DFT results

Calculations on TiI3 on the silicon-terminated (021) surface of C49-phase TiSi2 (lattice parameters a < c < b) with rev-vdW-DF2 yield a minimum adsorbate–surface Ti–Si distance of 2.46 angstrom, a nearest-neighbour distance from adsorbate Ti to surface Ti of 3.06 angstrom, a minimum adsorbate–surface I–Ti distance of 3.07 angstrom and a max. Ti-I bond length (adsorbate) of 2.78 angstrom.